Simulation summary

La(iPrCp)3 adsorbed on α-cristobalite SiO2(101) with 4.9 single silanols per nm², coverage 0.61 per nm², intact by r2SCAN+rVV10 → shortest bond from adsorbate La to surface O 2.68 Å, largest change in d(La–C) from the free to the adsorbed molecule 0.138 Å, largest change in carbon-carbon bond length on adsorption 0.011 Å
LaCp3 adsorbed on hydroxylated α-Al2O3(0001), with 15.3 bridging OH per nm², coverage 0.73 per nm², intact by r2SCAN+rVV10 → shortest bond from adsorbate La to surface O 3.05 Å, largest change in d(La–C) from the free to the adsorbed molecule 0.137 Å, largest change in carbon-carbon bond length on adsorption 0.010 Å